DFT results

FeNiB₂ in Amm2 / r²SCAN / Fe 3d contribution to N(EF) in states per eV per Fe atom 0.55 / Ni 3d contribution to N(EF) in states per eV per Ni atom 0.29 / B 2p contribution to N(EF) in states per eV per B atom 0.11
C11H12ClF3N2O2RuS in P-1 / r2SCAN+rVV10 / nearest-neighbour Ru–Cl distance 2.40 angstrom
Mn₃Ru₃ZnP₄ in P-6m2 / r²SCAN / calculated Eg 0.00 eV
Hf₂Ti₃N₄ in P-3m1 / r²SCAN / width of the hyperbolic frequency range 0.00 eV / mean imaginary part of the interband dielectric function from 800 to 2500 nm 39
TaRh₂Pt₆ in P4₂/mnm / r²SCAN / average volume per atom 15.1 Å3/atom
fangite (Tl₃AsS₄) / r2SCAN+rVV10 / formation energy from the elements -0.38 eV per atom
K2MnAuBr6 in I4/m / r2SCAN+U+rVV10 / net spin moment 0.40 Bohr magnetons per atom
CaMgAu₄Sn₂ in R-3m / r²SCAN (remark: elastically unstable) / ρ_calc 10.8 g/cm³
AgCuTiTe₃ in C2/m / r2SCAN+rVV10 / pressure coefficient of the band gap dE_g/dP -40.8 meV/GPa / calculated band-gap deformation potential dE_g/d ln V 1.82 eV / calculated slope of the minimum direct gap vs. ln(V/V0) 1.60 eV / K 44.6 GPa
Hf₃Pd₁₂Ga in P4/mmm / r²SCAN / average volume per atom 15.5 Å3/atom
NiPdAuIn in F-43m / HSE / calculated Eg 0.00 eV
α-indium(III) iodate / r²SCAN / formation energy from the elements -0.59 eV per atom
ordered Cs₀.₄K₀.₆H in C2/m / HSE / calculated Eg 3.90 eV
La₂PH₃ in P-3m1 / r²SCAN / E_above_hull 0.0 meV/atom / crystal binding energy relative to isolated atoms 4.14 eV per atom / ρ_calc 5.27 g/cm³
Ag₆In₃Ga₂ in P-1 / r²SCAN / average volume of silver atoms by Bader partitioning 19.7 Å³ / average volume of indium atoms by Bader partitioning 21.5 Å³ / average volume of gallium atoms by Bader partitioning 17.4 Å³
Ba₂Au₄SnBi₃ in P-4m2 / r2SCAN+rVV10 / average volume per atom 27.9 Å3/atom
V₇Ru₆B₈ in P6/m / r²SCAN / shortest B–B distance 1.78 angstrom / nearest-neighbour Ru–B distance 2.17 angstrom / nearest-neighbour V–B distance 2.22 angstrom
C₁₂H₁₄ClN₅O₂S in P-1 / r2SCAN+rVV10 / electron band mass 3.20 m0
C₃₀H₄₈O in P1 / r2SCAN+rVV10 / a-axis hole effective mass 3.6 m0 / hole effective mass at 4° from the normal to the ac plane 24 m0
TiO(SO₄)·H₂O in P2₁2₁2₁ / r²SCAN / electric field gradient Vzz at Ti 4.34 ×10²¹ V/m² / EFG asymmetry (Ti) 0.60 / magnitude of e²qQ/h at the Ti site 25.9 MHz / highest Ti NQR frequency 5.34 MHz / electric field gradient Vzz at S -2.60 ×10²¹ V/m² / EFG asymmetry (S) 0.52
Nb3As in P42/n / r²SCAN / shortest Nb–Nb distance 2.60 angstrom / nearest-neighbour Nb–As distance 2.61 angstrom
La2PdZn2 in C2/m / r²SCAN / average volume of lanthanum atoms by Bader partitioning 25.3 Å³ / average volume of palladium atoms by Bader partitioning 24.4 Å³ / average volume of zinc atoms by Bader partitioning 22.0 Å³
SmH2I in R-3m / r2SCAN+rVV10 / energy offset between the first and second valence bands 0.97 eV
Mg4Rh2AgAu in R-3m / r²SCAN / unscreened plasma frequency 5.91 eV / rms electron group velocity at EF 7.21 ×10⁵ m/s / ρ0λ product 10.9 ×10⁻¹⁶ Ω m² / smallest principal plasma frequency 5.75 eV / ħω_p (max) 5.99 eV / ρλ along the most favorable axis 10.7 ×10⁻¹⁶ Ω m²
La₄NBrCl₄ in C2/m / r2SCAN+rVV10 / colour parameter L* 61 / a* value 19 / CIELAB yellow-blue coordinate b* 32 / CIE 1976 a,b chroma 37
Mg₂Hf₃Ag₂ in Cmmm / r²SCAN / N(EF) 0.70 per eV per atom
Y2O2(CO3) in Cmcm / r²SCAN / average volume of yttrium atoms by Bader partitioning 12.4 Å³ / average volume of carbon atoms by Bader partitioning 3.3 Å³ / average volume of oxygen atoms by Bader partitioning 13.8 Å³
NiAu₂GaO₆ in C2/c / r2SCAN+U shifted to the HSE06 gap / refractive index at 589 nm normal to the ab plane 2.54 / refractive index for 589 nm light polarised parallel to the b-axis 3.11 / refractive index along the a axis at 589 nm 3.13
Pr₂Co₆Al₁₉ in C2/m / r²SCAN / imaginary part of the interband dielectric function at 0.5 eV 38 / imaginary part of the interband dielectric function at 0.75 eV 38 / imaginary part of the interband dielectric function at 1 eV 34 / imaginary part of the interband dielectric function at 1.25 eV 31 / imaginary part of the interband dielectric function at 1.5 eV 26 / imaginary part of the interband dielectric function at 2 eV 21
C₁₄H₁₉ClO in P2₁/m / r2SCAN+rVV10 / b-axis electron effective mass 2.1 m0 / electron effective mass along a direction 2° from [100] 7.0 m0
La₂Pd₄GaSn in P-3m1 / r²SCAN / resistivity × MFP, worst axis 31.3 ×10⁻¹⁶ Ω m²
ReTe₂ (rhenium ditelluride) in P-1 / r2SCAN+SOC / valence-band spin-splitting energy 0.00 meV / k-linear spin-splitting coefficient of the valence band 0.00 eV Å / spin splitting ΔCB 0.00 meV / spin-splitting parameter α of the conduction band 0.00 eV Å